Relaxed structures from a DFT study of interstitial O at the perfect basal screw dislocation in GaN (P63mc)

They can include metastable forms and reference structures, such as a clean host or a free molecule. Learned potentials proposed many of the starting structures, and made any amorphous part.

The defect in the dipole's cell (Ga288N288O), relaxed in r2SCAN:
577
Lattice="16.6421 -15.5336 1.5917 16.5744 15.5336 -1.592 0 0 12.7345" pbc="T T T"
N 23.27 7.486 -0.751
Ga 10.364 8.084 -0.61
N 12.205 7.451 -0.465
Ga 21.428 8.099 -0.537
N 21.434 10.05 -0.509
Ga 12.206 10.671 -0.477
N 21.453 4.886 -0.415
Ga 12.22 5.501 -0.406
N 17.741 7.454 -0.41
Ga 15.901 8.089 -0.395
N 15.899 10.04 -0.4
Ga 17.738 10.677 -0.401
N 15.915 4.864 -0.301
Ga 17.754 5.503 -0.311
N 17.731 12.628 -0.329
Ga 15.891 13.264 -0.301
N 12.201 2.265 -0.17
Ga 21.439 2.931 -0.219
N 17.75 2.278 -0.086
Ga 15.91 2.914 -0.116
Ga 29.772 2.918 0.136
N 15.934 -0.314 0.16
Ga 12.238 0.321 0.19
Ga 17.768 0.33 0.158
N 3.859 2.271 0.202
N 26.07 2.28 0.226
Ga 15.932 -2.264 0.315
N 21.467 -0.298 0.27
N 12.247 -2.908 0.389
N 17.77 -2.901 0.356
N 10.427 -0.319 0.378
Ga 23.269 0.403 0.407
Ga 10.413 -2.261 0.523
Ga 21.47 -2.254 0.472
Ga 26.104 5.564 0.537
N 10.41 -5.475 0.622
Ga 7.609 2.901 0.565
N 7.614 4.85 0.618
Ga 23.313 -4.835 0.701
N 23.308 -2.872 0.71
Ga 24.331 3.066 0.658
N 24.279 4.973 0.827
Ga 24.213 8.108 0.826
Ga 6.7 -4.843 0.91
N 6.689 -2.89 0.948
N 27.008 -5.496 0.964
Ga 9.443 5.487 0.974
N 9.43 7.439 0.965
Ga 27.008 -2.264 1.076
N 20.507 7.452 1.074
Ga 13.134 8.088 1.133
N 13.135 10.038 1.119
Ga 20.503 10.681 1.101
N 28.843 -2.912 1.208
Ga 4.852 -2.272 1.163
N 27.014 -0.312 1.211
N 13.149 4.861 1.208
Ga 20.524 5.496 1.195
N 14.974 7.454 1.196
Ga 18.667 8.089 1.173
N 18.665 10.041 1.18
Ga 14.973 10.675 1.193
Ga 6.642 0.349 1.31
N 9.39 2.249 1.252
N 18.687 4.863 1.286
Ga 14.984 5.503 1.273
N 14.967 12.626 1.275
Ga 18.655 13.265 1.27
N 4.835 -0.321 1.382
N 32.53 -0.319 1.446
Ga 28.843 0.318 1.395
Ga 13.136 2.913 1.409
Ga 1.144 0.325 1.472
N 14.966 2.271 1.477
N 20.556 2.281 1.479
Ga 18.704 2.91 1.484
N 15.02 -13.265 1.693
Ga 18.68 -12.615 1.74
Ga 15.001 0.324 1.73
N 28.859 2.266 1.712
N 13.175 -0.318 1.796
N 18.707 -0.312 1.774
Ga 20.544 0.339 1.833
Ga 4.793 2.922 1.836
Ga 27.061 2.941 1.81
N 13.194 -10.667 1.935
N 18.699 -10.665 1.902
Ga 15.027 -10.027 1.894
N 15.009 -2.905 1.918
Ga 18.699 -2.264 1.94
Ga 20.536 -10.024 1.999
N 15.015 -8.077 1.979
Ga 13.179 -7.434 2.033
Ga 18.697 -7.441 2.012
N 18.7 -5.491 2.012
Ga 15.013 -4.853 1.992
Ga 13.172 -2.265 1.956
Ga 9.443 0.32 1.961
N 6.587 2.239 2.025
N 20.535 -8.076 2.105
N 13.175 -5.488 2.06
Ga 20.54 -4.856 2.098
N 20.534 -2.905 2.053
N 27.024 4.884 2.087
N 9.49 -8.033 2.184
Ga 9.477 -4.842 2.231
N 9.464 -2.894 2.154
N 24.226 -0.211 2.235
O 23.345 2.62 2.204
Ga 6.663 5.484 2.2
Ga 24.236 -7.451 2.321
N 24.241 -5.496 2.305
Ga 24.228 -2.203 2.323
N 23.276 7.47 2.433
N 7.639 -5.475 2.478
Ga 26.072 -4.846 2.54
Ga 7.639 -2.255 2.532
Ga 23.291 5.519 2.465
N 26.055 -2.887 2.632
N 10.389 4.849 2.606
Ga 10.365 8.079 2.568
Ga 21.435 8.094 2.646
N 12.206 7.449 2.717
N 21.436 10.046 2.674
Ga 12.204 10.672 2.704
N 3.919 -2.901 2.755
Ga 29.769 -2.271 2.824
N 7.684 -0.312 2.751
Ga 26.051 0.342 2.806
Ga 10.377 2.906 2.841
N 21.473 4.866 2.792
Ga 12.22 5.499 2.775
N 17.738 7.455 2.77
Ga 15.898 8.09 2.786
N 15.898 10.041 2.782
Ga 17.738 10.676 2.781
N 15.906 4.865 2.877
Ga 17.744 5.504 2.862
N 17.731 12.628 2.854
Ga 15.891 13.263 2.881
N 2.073 -0.318 3.038
N 29.767 -0.32 2.979
Ga 3.899 0.336 3.024
N 12.202 2.264 3.009
Ga 31.599 0.32 3.054
N 17.715 2.268 3.065
Ga 15.891 2.914 3.05
Ga 21.531 2.902 3.071
N 17.759 -13.263 3.309
Ga 15.93 -12.621 3.308
N 15.926 -0.319 3.339
Ga 17.758 0.324 3.332
Ga 29.75 2.912 3.338
Ga 12.239 0.32 3.372
N 3.859 2.27 3.387
N 26.128 2.271 3.363
N 15.941 -10.671 3.476
Ga 17.777 -10.029 3.5
N 17.767 -2.908 3.532
Ga 15.93 -2.268 3.497
N 21.453 -0.343 3.481
N 21.464 -10.661 3.593
Ga 12.281 -10.016 3.553
N 12.256 -8.068 3.631
N 17.772 -8.08 3.593
Ga 15.935 -7.442 3.575
N 15.933 -5.493 3.586
Ga 17.773 -4.857 3.595
N 12.248 -2.908 3.572
N 10.427 -0.32 3.561
Ga 21.465 -7.45 3.714
N 21.469 -5.499 3.705
Ga 12.252 -4.851 3.659
Ga 10.413 -2.263 3.708
Ga 21.451 -2.286 3.66
Ga 7.61 2.9 3.748
Ga 24.413 3.028 3.707
Ga 26.104 5.545 3.729
Ga 10.421 -7.415 3.767
N 10.412 -5.472 3.811
N 7.614 4.849 3.802
N 23.302 -8.097 3.889
Ga 23.307 -4.857 3.875
N 23.296 -2.903 3.888
Ga 23.282 0.261 3.868
N 24.28 4.918 4.018
Ga 24.209 8.083 4.016
N 27.01 -5.503 4.136
Ga 6.702 -4.847 4.098
N 6.689 -2.892 4.134
N 9.432 7.438 4.148
Ga 9.445 5.485 4.158
Ga 4.853 -2.273 4.348
Ga 27.002 -2.263 4.265
N 20.5 7.453 4.253
Ga 13.133 8.086 4.315
N 13.134 10.035 4.3
Ga 20.504 10.675 4.284
N 28.841 -2.912 4.39
N 27.004 -0.312 4.406
N 9.392 2.248 4.435
N 13.147 4.859 4.39
Ga 20.502 5.499 4.359
N 14.974 7.453 4.378
Ga 18.662 8.089 4.354
N 18.664 10.041 4.364
Ga 14.972 10.674 4.376
Ga 6.643 0.348 4.494
N 18.659 4.87 4.463
Ga 14.981 5.503 4.455
N 14.968 12.624 4.458
Ga 18.656 13.263 4.453
N 4.836 -0.322 4.566
N 32.529 -0.32 4.628
Ga 28.829 0.317 4.585
N 23.155 2.042 4.649
N 20.39 2.251 4.624
Ga 13.132 2.912 4.592
Ga 18.605 2.918 4.645
Ga 1.144 0.324 4.655
N 14.962 2.27 4.658
N 15.006 -13.265 4.885
Ga 18.679 -12.617 4.925
Ga 14.997 0.322 4.911
N 28.811 2.264 4.916
N 13.172 -0.32 4.979
N 18.662 -0.334 4.959
Ga 20.485 0.318 4.999
Ga 4.794 2.921 5.02
Ga 26.983 2.907 5.047
N 13.186 -10.673 5.128
N 18.698 -10.667 5.087
Ga 15.022 -10.031 5.082
N 15.008 -2.909 5.102
Ga 13.171 -2.267 5.14
Ga 18.683 -2.279 5.125
Ga 9.444 0.32 5.144
Ga 20.535 -10.028 5.183
N 15.013 -8.082 5.165
Ga 13.176 -7.44 5.223
Ga 18.693 -7.448 5.196
N 13.173 -5.493 5.246
N 18.69 -5.501 5.196
Ga 15.012 -4.857 5.177
N 20.515 -2.934 5.239
N 6.588 2.238 5.209
N 20.533 -8.081 5.29
Ga 20.532 -4.877 5.281
N 9.463 -2.901 5.339
N 27.002 4.852 5.29
N 9.488 -8.052 5.368
Ga 9.474 -4.85 5.42
Ga 6.664 5.482 5.385
Ga 24.235 -7.459 5.504
N 24.241 -5.505 5.49
Ga 24.25 -2.344 5.525
N 24.294 -0.435 5.454
N 23.272 7.415 5.621
N 7.637 -5.494 5.665
Ga 26.087 -4.883 5.726
Ga 7.639 -2.256 5.716
Ga 23.276 5.447 5.659
N 26.088 -2.942 5.823
N 10.389 4.848 5.79
Ga 10.368 8.07 5.757
Ga 21.437 8.079 5.825
N 3.92 -2.906 5.939
N 7.685 -0.314 5.934
N 21.43 4.841 5.95
N 12.21 7.446 5.901
N 21.438 10.034 5.856
Ga 12.209 10.664 5.89
Ga 29.77 -2.274 6.006
Ga 26.031 0.293 6.024
Ga 10.377 2.905 6.025
Ga 12.221 5.496 5.96
Ga 17.735 5.507 6.047
N 17.735 7.457 5.955
Ga 15.896 8.09 5.97
N 15.897 10.04 5.966
Ga 17.737 10.676 5.964
N 17.732 12.627 6.037
N 22.961 2.043 6.102
N 15.898 4.865 6.062
Ga 15.893 13.262 6.064
N 2.075 -0.32 6.22
N 29.771 -0.324 6.16
Ga 3.9 0.335 6.207
Ga 31.6 0.318 6.236
N 12.202 2.264 6.195
Ga 15.87 2.915 6.243
Ga 21.248 2.9 6.208
N 17.689 2.269 6.267
N 17.757 -13.264 6.494
Ga 15.927 -12.622 6.493
N 15.912 -0.322 6.527
Ga 17.739 0.322 6.518
Ga 29.742 2.91 6.519
Ga 12.238 0.319 6.556
N 25.97 2.242 6.617
N 3.86 2.27 6.571
N 15.94 -10.673 6.662
Ga 12.262 -10.033 6.745
Ga 17.775 -10.031 6.686
N 17.76 -2.914 6.723
Ga 15.924 -2.27 6.683
N 21.395 -0.391 6.658
N 10.427 -0.322 6.744
N 21.464 -10.662 6.778
N 12.246 -8.082 6.817
N 17.771 -8.083 6.78
Ga 15.933 -7.445 6.76
N 15.931 -5.496 6.772
Ga 12.248 -4.858 6.843
Ga 17.77 -4.862 6.781
N 12.246 -2.912 6.756
Ga 21.432 -2.323 6.843
Ga 21.462 -7.457 6.901
N 21.46 -5.509 6.895
Ga 10.412 -2.265 6.891
Ga 23.217 0.205 6.891
Ga 7.61 2.9 6.933
Ga 26.051 5.488 6.92
Ga 10.409 -7.436 6.96
N 10.408 -5.489 6.999
N 7.614 4.848 6.987
N 23.302 -8.099 7.075
Ga 23.301 -4.887 7.072
N 23.278 -2.944 7.09
N 24.218 4.824 7.247
Ga 24.2 8.076 7.193
N 27.015 -5.515 7.331
Ga 6.701 -4.851 7.279
N 6.689 -2.896 7.317
Ga 24.196 2.879 7.288
Ga 9.446 5.482 7.344
N 9.434 7.433 7.336
N 20.5 7.453 7.435
Ga 4.853 -2.275 7.531
Ga 27.015 -2.283 7.45
Ga 20.497 5.507 7.543
Ga 13.134 8.084 7.501
Ga 18.66 8.091 7.537
N 13.137 10.033 7.487
N 18.663 10.041 7.547
Ga 20.505 10.673 7.465
N 28.852 -2.921 7.576
N 27.027 -0.332 7.595
N 9.393 2.249 7.62
N 13.145 4.859 7.577
N 18.656 4.869 7.646
Ga 14.98 5.503 7.642
N 14.975 7.453 7.564
Ga 14.974 10.673 7.56
N 14.973 12.623 7.642
Ga 18.656 13.262 7.636
N 4.837 -0.324 7.75
Ga 6.643 0.347 7.677
N 32.533 -0.321 7.809
Ga 1.146 0.323 7.837
Ga 28.841 0.312 7.767
N 20.383 2.251 7.835
Ga 13.128 2.912 7.781
Ga 18.588 2.918 7.848
N 14.956 2.271 7.854
N 14.999 -13.267 8.067
Ga 18.681 -12.617 8.108
N 18.653 -0.331 8.145
Ga 14.992 0.322 8.1
N 28.801 2.262 8.094
N 13.168 -0.321 8.165
Ga 20.475 0.315 8.182
Ga 4.795 2.922 8.204
Ga 26.971 2.905 8.222
N 13.183 -10.676 8.313
N 18.699 -10.667 8.271
Ga 15.018 -10.032 8.266
N 15.01 -8.083 8.35
N 15.005 -2.91 8.289
Ga 13.168 -2.269 8.324
Ga 18.678 -2.278 8.312
Ga 9.444 0.32 8.328
Ga 20.535 -10.028 8.369
Ga 13.172 -7.445 8.404
Ga 18.694 -7.446 8.381
N 13.172 -5.497 8.429
N 18.691 -5.498 8.383
Ga 15.009 -4.858 8.362
N 20.512 -2.924 8.443
N 6.589 2.237 8.393
N 20.533 -8.082 8.478
Ga 20.531 -4.871 8.475
N 9.462 -2.903 8.523
N 24.28 -0.363 8.535
N 26.994 4.85 8.473
N 9.466 -8.092 8.554
Ga 9.471 -4.852 8.601
Ga 6.664 5.484 8.57
Ga 24.238 -7.463 8.693
N 24.244 -5.511 8.682
Ga 24.244 -2.302 8.683
N 7.635 -5.501 8.844
N 23.271 7.438 8.808
Ga 26.083 -4.876 8.91
Ga 7.639 -2.256 8.899
Ga 23.266 5.482 8.861
Ga 10.367 8.076 8.942
N 26.076 -2.928 9.004
N 23.171 2.211 9.031
N 10.39 4.849 8.977
Ga 21.433 8.086 9.011
N 21.437 10.039 9.04
N 3.92 -2.908 9.121
N 7.686 -0.314 9.117
N 21.431 4.868 9.13
Ga 12.222 5.498 9.146
N 12.209 7.448 9.087
N 17.737 7.458 9.139
Ga 12.21 10.666 9.073
Ga 17.738 10.677 9.149
Ga 29.777 -2.275 9.19
Ga 26.054 0.307 9.19
Ga 10.377 2.906 9.213
N 15.903 4.865 9.248
Ga 17.739 5.509 9.235
Ga 15.897 8.09 9.155
N 15.898 10.04 9.151
N 17.732 12.628 9.221
Ga 15.893 13.263 9.249
N 29.782 -0.324 9.341
Ga 21.389 2.913 9.328
N 2.075 -0.321 9.404
Ga 3.9 0.335 9.39
Ga 31.608 0.319 9.418
N 12.203 2.265 9.385
Ga 15.875 2.916 9.435
N 17.696 2.271 9.466
N 17.759 -13.264 9.676
Ga 15.929 -12.621 9.672
N 15.915 -0.32 9.713
Ga 12.238 0.32 9.742
Ga 17.741 0.325 9.709
Ga 29.75 2.914 9.69
N 15.942 -10.672 9.842
N 21.441 -0.323 9.824
N 3.861 2.27 9.753
N 26.01 2.251 9.816
Ga 12.253 -10.032 9.923
Ga 17.777 -10.028 9.869
Ga 15.934 -7.442 9.942
N 12.245 -2.913 9.941
N 17.761 -2.907 9.912
Ga 15.924 -2.268 9.868
N 10.427 -0.32 9.928
N 21.465 -10.662 9.962
N 12.241 -8.081 9.999
N 17.772 -8.079 9.965
N 15.932 -5.493 9.955
Ga 12.245 -4.859 10.025
Ga 17.771 -4.856 9.967
Ga 21.459 -2.276 10.023
Ga 23.246 0.35 9.962
Ga 10.401 -7.443 10.133
Ga 21.466 -7.449 10.086
N 21.469 -5.498 10.08
Ga 10.412 -2.263 10.074
Ga 7.61 2.901 10.117
Ga 26.061 5.51 10.104
N 10.405 -5.493 10.177
N 7.615 4.85 10.171
N 23.302 -8.097 10.262
Ga 23.307 -4.862 10.252
N 23.293 -2.909 10.261
Ga 24.223 2.92 10.43
N 24.231 4.867 10.434
Ga 24.207 8.103 10.373
N 27.014 -5.508 10.515
Ga 6.699 -4.848 10.458
N 6.689 -2.894 10.498
Ga 9.444 5.488 10.528
N 9.431 7.441 10.519
Ga 27.019 -2.276 10.629
N 20.502 7.458 10.622
Ga 20.503 10.678 10.649
Ga 4.852 -2.273 10.713
Ga 20.503 5.508 10.731
N 14.976 7.453 10.749
Ga 13.135 8.086 10.686
Ga 18.662 8.091 10.723
N 13.135 10.036 10.672
N 18.663 10.042 10.731
Ga 14.974 10.674 10.745
N 28.853 -2.919 10.758
N 27.037 -0.326 10.765
N 9.391 2.248 10.804
N 13.15 4.86 10.763
N 18.668 4.87 10.83
Ga 14.986 5.503 10.829
N 14.97 12.624 10.827
Ga 18.655 13.264 10.82
N 4.836 -0.323 10.933
Ga 6.643 0.348 10.861
Ga 28.853 0.316 10.945
N 32.533 -0.32 10.994
Ga 1.147 0.324 11.021
N 14.968 2.273 11.046
N 20.465 2.278 10.981
Ga 13.135 2.913 10.969
Ga 18.646 2.92 11.018
N 15.006 -13.265 11.245
Ga 18.682 -12.615 11.29
N 13.173 -0.319 11.35
N 18.685 -0.316 11.323
Ga 14.998 0.325 11.288
N 28.835 2.265 11.271
Ga 15.021 -10.029 11.445
Ga 20.509 0.346 11.364
Ga 4.794 2.923 11.387
Ga 27.022 2.928 11.383
N 13.187 -10.672 11.487
N 18.701 -10.665 11.454
N 15.011 -8.079 11.531
Ga 15.011 -4.854 11.545
N 15.007 -2.906 11.474
Ga 13.17 -2.267 11.507
Ga 18.692 -2.265 11.493
Ga 9.444 0.321 11.512
Ga 20.537 -10.024 11.552
Ga 13.174 -7.439 11.582
Ga 18.698 -7.439 11.564
N 13.173 -5.492 11.61
N 18.7 -5.488 11.566
N 20.532 -2.898 11.618
N 6.587 2.238 11.576
N 27.018 4.873 11.644
N 9.47 -8.074 11.739
N 20.535 -8.076 11.661
Ga 20.541 -4.851 11.655
N 9.463 -2.896 11.704
N 24.293 -0.315 11.694
Ga 9.474 -4.843 11.78
Ga 6.663 5.486 11.752
Ga 24.236 -7.45 11.877
N 24.242 -5.494 11.864
Ga 24.249 -2.256 11.855
N 7.638 -5.481 12.026
Ga 23.274 5.547 12.024
Ga 26.081 -4.861 12.092
Ga 7.638 -2.255 12.081
N 23.21 2.235 12.134
N 26.075 -2.912 12.182
N 10.389 4.85 12.158
N 3.919 -2.903 12.304
N 7.685 -0.312 12.301
Ga 26.065 0.331 12.35
Ga 29.774 -2.274 12.375
Ga 10.376 2.907 12.394
N 29.778 -0.323 12.527
N 2.074 -0.319 12.589
Ga 3.899 0.336 12.574
Ga 31.608 0.319 12.603
N 17.762 -13.263 12.857
Ga 15.934 -12.619 12.852
N 15.944 -10.669 13.023
Ga 17.778 -10.026 13.05
N 21.465 -10.661 13.144
Ga 12.272 -10.019 13.101
N 17.774 -8.077 13.145
Ga 15.936 -7.439 13.124
N 15.936 -5.49 13.137
Ga 17.775 -4.851 13.148
N 12.25 -8.07 13.181
Ga 12.25 -4.852 13.207
Ga 10.414 -7.42 13.31
Ga 21.469 -7.441 13.267
N 21.477 -5.487 13.259
N 23.302 -8.094 13.443
